{"formula": "HfTiCCl2", "sg": "P3m1", "xc": "r2SCAN+rVV10", "heat of formation [eV/atom]": -1.69}
{"formula": "marcasite-type ruthenium diphosphide", "case": "temperature: 300", "xc": "Boltzmann equation in PET-MAD, on a structure that the potential relaxed and DFT didn't", "direction-averaged lattice thermal conductivity at 300 K from the phonon BTE with a machine-learning interatomic potential [W/m-K]": 22.79, "lattice thermal conductivity along the most conductive direction at 300 K from the Boltzmann transport equation with a machine-learned potential [W/m-K]": 24.41, "lattice thermal conductivity along the least conductive direction at 300 K (BTE, machine-learned potential) [W/m-K]": 20.99, "κ_L anisotropy (max/min) at 300 K from the phonon BTE with an ML potential": 1.16, "direction-averaged LTC in the isotopically pure limit at 300 K (MLP-based phonon BTE) [W/m-K]": 24.15, "average phonon broadening relative to mode frequency at 300 K from the BTE with a machine-learning force field [%]": 0.6}
{"formula": "LaCu4PO", "sg": "Cmcm", "case": "wavelength: 633, thickness: 10", "xc": "r2SCAN+rVV10", "b* (yellowness/blueness)": 1, "chroma": 1, "flat-surface absorptance averaged over the solar spectrum [%]": 52, "luminous transmittance in daylight (10 nm film) [%]": 29, "photon-energy span of the hyperbolic band [eV]": 0.83, "reflectance difference between polarizations at 633 nm [points]": 22}
{"formula": "cesium dititanate (Cs2Ti2O5)", "sg": "C2/m", "xc": "r2SCAN+rVV10", "heat of formation [eV/atom]": -2.96}
{"formula": "ordered In0.625Ga0.375", "sg": "I4/mcm", "xc": "r²SCAN", "magnetization M [μB/atom]": 0.00}
{"formula": "CsLaS2", "sg": "R-3m", "xc": "HSE06", "calculated smallest direct gap [eV]": 3.53}
{"formula": "YbCoGa5", "sg": "P4/mmm", "xc": "PBEsol", "phonon-limited temperature coefficient of resistivity α (300 K) [% per K]": 0.36}
{"formula": "TaRuAs", "sg": "F-43m", "xc": "PBEsol, of the electrons alone, at long wavelengths", "refractive index": 4.470, "n_max − n_min": 0.000}
{"formula": "ScReC2", "sg": "R3m", "xc": "r²SCAN", "average volume per atom [Å3/atom]": 10.9}
{"formula": "zircon-type LuVO4", "sg": "I41/amd", "case": "gap: G0W0", "xc": "the Bethe-Salpeter equation (on r2SCAN's bands)", "lowest singlet exciton binding energy from the Bethe–Salpeter equation [eV]": 1.214, "energy of the lowest singlet exciton relative to the lowest triplet [meV]": 356.8}
{"formula": "Ba(N3)2", "sg": "R-3m", "xc": "HSE06, of the electrons alone, at long wavelengths", "n_max − n_min": 0.504, "refractive index": 1.638}
{"formula": "lithium cyanate (LiOCN)", "sg": "R3m", "xc": "r²SCAN", "heat of formation [eV/atom]": -1.07}
{"formula": "Li7Mn2O2F7", "sg": "I4/mmm", "xc": "r2SCAN+U", "magnetization M [μB/atom]": 0.00}
{"formula": "KCuH2", "sg": "R-3m", "xc": "r2SCAN+rVV10", "magnetization M [μB/atom]": 0.00}
{"formula": "rock salt europium sulfide", "sg": "Fm-3m", "xc": "r²SCAN", "magnetization M [μB/atom]": 3.50, "measured": "saturation moment per atom 3.4 μB"}
{"formula": "NaSrTi2VSiO10", "sg": "C2", "xc": "r²SCAN", "electronic part of the relative permittivity (ε_el)": 4.31, "frequency of the lowest Γ-point optical mode [cm^-1]": 68, "highest phonon frequency at Γ with the non-analytical term correction [cm^-1]": 977, "mean polar phonon frequency [cm^-1]": 162}